Simulation summary

- Sc₆P₃SeS₂ (C2/m): r²SCAN states at the Fermi level 0.37 per eV per atom
- Y4SbTeSe2 (P2/m): r²SCAN+rVV10 states at the Fermi level 0.40 per eV per atom
- La₃Mg₄Ni₄ (Immm): r²SCAN states at the Fermi level 0.56 per eV per atom
- Mg₁₃Ga₃ (Amm2): r²SCAN states at the Fermi level 0.35 per eV per atom
- YCu₂Ga₃ (C2/m): r²SCAN states at the Fermi level 0.26 per eV per atom
- Ag3Au8In (P2/m): r²SCAN states at the Fermi level 0.26 per eV per atom
- Ni3Cr2V(PO4)6 (R3): r²SCAN+U states at the Fermi level 0.24 per eV per atom
- Y3C2 (R-3c): r²SCAN states at the Fermi level 0.40 per eV per atom
- SrCu2OSe (Cmcm): r²SCAN states at the Fermi level 0.004 per eV per atom
- Mg₂Pd₂Pt₄B (I4/mmm): r²SCAN states at the Fermi level 0.38 per eV per atom
- La4TiSn8 (Pmm2): r²SCAN states at the Fermi level 0.51 per eV per atom
- Ba₂AuGa₇ (P-4m2): r²SCAN states at the Fermi level 0.35 per eV per atom